Simulation summary

* TiMnCo4 (F-43m): PBEsol (remark: without LO-TO splitting) highest zone-center phonon 414 cm-1
* K3Na2AuO2Te (P-4m2): HSE06 computed smallest direct gap 2.865 eV, hole mass (harmonic mean over directions) 1.099 m_e
* Ta5Cr3 (P4/mmm), on the lattice of Ta5Mo3: HSE06 computed band gap 0.00 eV
* FeNiMn2O6 (R3), on the lattice of FeNiTi2O6: r²SCAN density of states within about 0.2 eV of the Fermi level 0.290 states/eV per atom, spin polarisation near the Fermi level 4.46 %, largest spin moment on one atom 3.795 μB
* Nb2Ga3 (Cmcm): r²SCAN density of states within about 0.2 eV of the Fermi level 0.423 states/eV per atom
* Ba2CuO3 (Immm), +2.4% uniaxial strain along [010]: PBEsol+DMFT largest lasting moment of a d shell in the paramagnet 0.045 μB, largest instantaneous moment of a d shell 0.673 μB, mass enhancement of the quasiparticles 1.161
* Ga3SbN2As2 (Pm): MACE-MPA-0 (machine-learned potential) formation energy -0.07 eV/atom
* ordered ZnS0.5Se0.5 (Pmn2_1): Stillinger-Weber (force field) volume 21.4 Å³/atom